Within HSE06+D3, MnLi4Te3 in P-3m1 is found to have a volume of 22.8 Å³ per atom.
Within r2SCAN meta-GGA, Mn4N3 in I4/mmm is found to have a calculated band gap of 0.00 eV.
MgSrPF in P-3m1 was studied in r2SCAN meta-GGA, where its density equals 3.27 g/cm³, its energy above competing phases equals 10 meV/atom and its cohesive energy equals 4.24 eV/atom.
Within r2SCAN+U, Cu7PtO6 in C2/m is found to have a density of 7.09 g/cm³ and an energy above competing phases of 41 meV/atom.
Os3La2NaO11 in Pn-3 was studied in r2SCAN meta-GGA, where its shear modulus equals 46 GPa and its Young's modulus equals 125 GPa.
InMnPd2 in Fm-3m was studied in r2SCAN meta-GGA (remark: the magnetic order is undecided), where its magnetic moment equals 1.11 μB per atom.
Within r2SCAN meta-GGA, Mn3V in Immm is found to have a formation energy of -0.10 eV per atom.
Al5Mn2 in P63/mmc was studied in r2SCAN meta-GGA, where its density equals 3.97 g/cm³, its energy above competing phases equals 12 meV/atom, its cohesive energy equals 3.72 eV/atom and its states at Fermi level equals 0.28 per eV per atom.